First-principles data

AFQMC gives MgIn2SiN4 (space group I-42m) an E$_{coh}$ of 4.547 eV per atom.
HSE gives Br$_5$Cs$_2$IZr (space group I4mm) ((100) in-plane biaxial strain of -0.8%) a calculated min. direct gap of 3.356 eV.